Computed values

* Sc4BiS3 (I4/mmm), uniaxial strain ∥ [110]: +2%: PET-OMAD-S (machine-learned potential) strain energy 2.337 meV/atom, stress along the uniaxial loading direction (positive for tension) 1.895 GPa
* LaCuAuSn2 (I-4m2): PBEsol (remark: without LO-TO splitting) maximum zone-center phonon frequency (no LO-TO splitting) 199 cm⁻¹
* C14H8O2 (P21/c), pressure: 1 GPa: HSE06+D3 (remark: doubtful) harmonic mean of the directional hole effective masses 2.421 mₑ
* Cs2CuIrI6 (Fm-3m): TASK CBM effective mass 0.23 mₑ
* γ′-Ni3Al, +2% biaxial strain in (001), no Poisson relaxation: PBEsol net spin moment 0.2 μB per atom [experimental value: unstrained Ni3Al (L12, Pm-3m): saturation moment per atom = 0.0575 μB]
* PbCd2SeTe2 (P3m1), at 1 GPa: HSE06 calculated E_g^dir 1.160 eV, harmonic mean of the directional hole effective masses 0.360 mₑ
* cassiterite (SnO2), -3% biaxial strain parallel to (100): HSE06 calculated E_g^dir 3.345 eV, harmonic mean of the directional hole effective masses 1.565 mₑ, strain energy 20.81 meV/atom, average of the two in-plane principal stresses (tension taken as positive) -9.242 GPa [experimental value: unstrained SnO2 (P42/mnm): band gap = 3.6 eV (bulk)]
* Pt4Rh2NiAl7 (C2/m): PBEsol calculated E_g 0.0 eV
* Ni2CuSe6 (C2/m): r2SCAN (remark: doubtful: it relaxed to a cell whose proportions differ from the given one's by over 8%) B_0 48 GPa
* FePt2Pd (Pmmm), fixed FePt2Ni cell: rVV10 density of states N(E) averaged over approximately E_F ± 0.2 eV 1.002 states/eV per atom, avg. Fermi velocity v_F 3.525 10⁵ m/s, spin polarization ratio near the Fermi energy 3.06 %, largest on-site spin moment 2.987 μB, MAE per atom (> 0 for easy axis) -0.371 meV/atom, volumetric magnetocrystalline anisotropy K_mc (positive for easy axis, negative for easy plane) -4.235 MJ/m³
* BaPbTi2O6 (Amm2), uniaxial strain ∥ [010]: +0.8%: r2SCAN longest O–X distance (X = first-shell neighbor) 1.992 Å, average lateral strain -0.111 %
* In2Al6N5As3 (P3m1): r2SCAN cell volume per atom 16 A^3/atom